DFT results

1. Sc-Au-Ag-Ga compound ScAuAgGa in No. 216, (110) surface plane, 6.9 Å thick film: LDA (remark: doubtful: it includes the strain energy of another functional's geometry) surface energy γ 1.33 J/m^2
2. Ca-Pt-In compound Ca2Pt2In in No. 15, (010) surface plane, 8.5 Å thick film: HSE06 (remark: doubtful: it includes the strain energy of another functional's geometry) surface energy γ 0.93 J/m^2
3. Bi3PS3 in P21/m, (010) surface, 6.1 Å film: HSE06 (remark: doubtful: it includes the strain energy of another functional's geometry) surface energy γ 0.59 J/m^2
4. magnesium nickel phosphide MgNi4P2 in No. 166, (11-20) surface plane, 7.5 Å thick film: PBEsol surface energy γ 1.59 J/m^2